DFT results

compound, space group, method, remark, energy at which direct absorption first reaches 1 per micrometre [eV], calculated onset–gap separation (E_onset − E_gap) [eV], energy at which direct absorption first reaches 10 per micrometre [eV], α_direct at λ = 589 nm [per μm], η_max of an ideal 0.5 μm thick solar cell (direct transitions only) [%]
Rb₄Bi₂O₅, Cm, r²SCAN shifted to the HSE06 gap, -, 4.12, 0.11, 4.26, 0.00, 0.0
Bi₂₅FeO₃₉, P1, r²SCAN+U shifted to the HSE06 gap, -, 3.74, 0.42, 4.02, 0.00, 0.5
K2NaInBr4, P2/m, r²SCAN+rVV10 shifted to the HSE06 gap, -, 3.80, 0.17, 4.24, 0.00, 0.3
La₅AlSi₂O₁₃, Pm, r²SCAN shifted to the HSE06 gap, -, 6.39, 0.27, 6.85, 0.00, 0.0
Pb3(B3O7)(NO3), Pnma, r²SCAN shifted to the HSE06 gap, -, 4.64, 0.15, 5.34, 0.00, 0.0
C₂H₁₈CoN₂O₁₂S₂, P-1, r²SCAN+U+rVV10 shifted to the HSE06 gap, -, 6.04, 1.00, 7.09, 0.00, 0.0
K3CeAc3O8, R-3m, r²SCAN shifted to the HSE06 gap+SOC, -, 4.41, 0.47, 4.96, 0.00, 0.0
C₁₄H₁₀ClN₃S, P-1, r²SCAN+rVV10 shifted to the HSE06 gap, -, 4.06, 0.00, 4.20, 0.00, 0.0
K₂LiTaO₄, I-4, r²SCAN shifted to the HSE06 gap, -, 6.75, 0.82, 7.16, 0.00, 0.0
C21H16ClNO, P-1, r²SCAN+rVV10 shifted to the HSE06 gap, -, 3.27, 0.05, 3.30, 0.00, 2.0
InPO4, I-4, r²SCAN shifted to the HSE06 gap, -, 5.91, 0.61, 6.57, 0.00, 0.0
ZnMnGa₄S₈, P-4, r²SCAN shifted to the HSE06 gap, -, 3.55, 0.12, 4.21, 0.00, 1.1
BaIn(BO₃)F₂, P6₃/m, r²SCAN shifted to the HSE06 gap, -, 6.12, 0.58, 6.71, 0.00, 0.0
Cs₃KHg₂F₈, P-3m1, r²SCAN shifted to the HSE06 gap, -, 4.86, 0.08, 5.57, 0.00, 0.0
CrSbO₄ (chromium antimonate), I-4m2, r²SCAN+U shifted to the HSE06 gap, -, 3.23, 0.19, 4.26, 0.00, 2.4
NaScCrCl₆, C2/c, r²SCAN+U+rVV10 shifted to the HSE06 gap, -, 3.22, 0.06, 6.10, 0.00, 0.8
Rb2CrBrCl3, Aea2, r²SCAN+U+rVV10 shifted to the HSE06 gap, -, 2.92, 0.04, 2.93, 0.00, 5.5
NaAl(SeO₄)₂, C2/m, r²SCAN shifted to the HSE06 gap, -, 5.94, 0.60, 6.70, 0.00, 0.0
monoclinic potassium holmium tungstate, -, r²SCAN shifted to the HSE06 gap, 4f levels left out, 5.30, 0.15, 5.42, 0.00, 0.0
CH₃LaO₇S, P4₃, r²SCAN+rVV10 shifted to the HSE06 gap, -, 6.69, 0.19, 7.07, 0.00, 0.0
K2Pt(NO2)4Br2, P21/c, r²SCAN shifted to the HSE06 gap, -, 3.26, 0.16, 3.37, 0.00, 2.3
four-layer Aurivillius strontium bismuth titanate, Cmc2₁, r²SCAN shifted to the HSE06 gap, -, 4.27, 0.17, 4.76, 0.00, 0.0
LiBa₂AlS₄, P2₁/m, r²SCAN+rVV10 shifted to the HSE06 gap, -, 4.07, 0.89, 4.87, 0.00, 0.2
C4H6N2O3, P212121, r²SCAN+rVV10 shifted to the HSE06 gap, -, 4.99, 0.05, 5.38, 0.00, 0.0